Simulation summary

According to r2SCAN+rVV10, a Cd (0001) coating on Na2O (111) (antifluorite structure) has an interfacial distance of 2.75 Å. According to r2SCAN+rVV10, an Ir (111) coating on Sc2O3 (110) (bixbyite structure) has an interfacial distance of 1.97 Å. At the r2SCAN+rVV10 level, a RuAl (110) coating on Zr-terminated SrZrO3 (101) (orthorhombic perovskite structure) shows an interfacial distance of 2.20 Å. At the r2SCAN+rVV10 level, a Pt (001) coating on LiF (001) (rock salt structure) shows an interfacial distance of 2.85 Å. According to r2SCAN+rVV10, a Mg (0001) coating on SrF2 (111) (fluorite structure) has an interfacial distance of 2.49 Å. At the r2SCAN+rVV10 level, a Pt (111) coating on Ga2O3 (010) (β-gallia structure) shows an interfacial distance of 2.06 Å. According to r2SCAN+rVV10, an Ag (111) coating on TaN (001) (rock salt structure) has an interfacial distance of 2.64 Å. According to r2SCAN+rVV10, a Pd (111) coating on CaF2 (111) (fluorite structure) has an interfacial distance of 2.44 Å. According to r2SCAN+rVV10, a W (110) coating on Li3PO4 (110) (lithiophosphate structure) has an interfacial distance of 2.37 Å. At the r2SCAN+rVV10 level, a V (110) coating on LiF (001) (rock salt structure) shows an interfacial distance of 2.44 Å. According to r2SCAN+rVV10, a Ru (0001) coating on ZnO (11−20) (wurtzite structure) has an interfacial distance of 2.09 Å. According to r2SCAN+rVV10, an Ir (001) coating on LaAlO3 (10−14) (rhombohedral perovskite structure) has an interfacial distance of 2.00 Å. According to r2SCAN+rVV10, a TiN (001) coating on HfO2 (001) (tetragonal zirconia structure) has an interfacial distance of 2.19 Å. At the r2SCAN+rVV10 level, a Tl (0001) coating on Bi2O3 (−101) (bismite structure) shows an interfacial distance of 2.81 Å. At the r2SCAN+rVV10 level, a Cu (001) coating on SiO2 (0001) (quartz structure) shows an interfacial distance of 2.91 Å. At the r2SCAN+rVV10 level, a Ta (110) coating on LiF (001) (rock salt structure) shows an interfacial distance of 2.44 Å.